Within LAK on r²SCAN geometries, a Ga atom (bonded to 4 O; 2.41 Å from the defect) at interstitial H (charge -1; as a hydroxyl; nearest metals Ga at 2.4 Å, Zn at 2.5 Å, In at 2.5 Å, Zn at 3.0 Å and In at 3.0 Å) in amorphous InGaZnO4 of low density (4.75 g/cm³) (remark: such values missed their lab check; a learned potential made the glass; it may ionize in a larger cell; metals trap two of the electrons, and in HSE06 such forms are almost never as stable as charge +1; the sign means little, as η is near 1) is found to have a gallium-71 quadrupolar coupling C_Q of -24.2 MHz.